Computed values

Crystal, Space group, Method, Result
CsCdP, P-6m2, M11, calculated bandgap 4.7 eV
tetragonal SnSi5, "I-4m2, #119", WC, electron effective mass 0.27 m0
cubic Al2RhIr, "Fm-3m, #225", HISS, density of states within about 0.2 eV of the Fermi energy 0.180 states/eV per atom; Fermi-surface average of vF 5.989 10⁵ m/s
rhombohedral Lu2N, "R-3m, #166", r2SCAN+D3(BJ), elastic stiffness c33 202.4 GPa; elastic stiffness c44 24.17 GPa; Poisson's ratio (Voigt–Reuss–Hill average) 0.302; longitudinal wave velocity of the polycrystalline aggregate 3.841 km/s; aggregate shear-wave velocity VS 2.045 km/s; θD from the mean sound velocity 257.8 K